First-principles data

[r²SCAN on HSE06 geometries] beta-Ga2O3 (No. 12), complex of Be on the Ga site and Ge on the Ga site (Be(Ga)–Ge(Ga)), S = 1/2 center of charge +1 and roughly C1 symmetry, on one Ga site coordinated by 4 O at 1.84 Å on average and another by 4 O at 1.84 Å on average: N↑ − N↓ summed over all Be atoms = -0.01 electrons, N↑ − N↓ summed over all Ga atoms = -0.02 electrons, N↑ − N↓ summed over all Ge atoms = 0.00 electrons, N↑ − N↓ summed over all O atoms = 1.03 electrons